* AgIn2SbTe2 (No. 119), (001) surface, atoms: as cut: r2SCAN+rVV10 semilocal ionization energy 3.87 eV, semilocal EA 3.63 eV
* Mg2SeS (R-3m): DD-RSH-CAM with spin-orbit coupling calculated E_g^dir − E_g (DD-RSH-CAM) 0.88 eV
* C2Lu3 (No. 12), (20-1) surface: r2SCAN meta-GGA surface energy γ 1.1 J/m²
* Y3InSe6 (Pnnm): r2SCAN meta-GGA mass density 5.81 g/cm^3, signed distance to the hull of all other phases (positive above) 32 meV/atom, cohesive energy (E_coh) 4.78 eV/atom
* LaPd5 (No. 191): r2SCAN meta-GGA formation energy from the elements -0.6 eV/atom
* NaYPt6Ag2B2 (P6/mmm): r2SCAN meta-GGA volume per atom 17 Å3/atom
* Al5Ge (No. 65): r2SCAN meta-GGA modulus of rigidity (G) 23 GPa, E 62 GPa
* AsCo4Ge3 (No. 6), (10-1) surface: r2SCAN meta-GGA surface energy γ 1.6 J/m²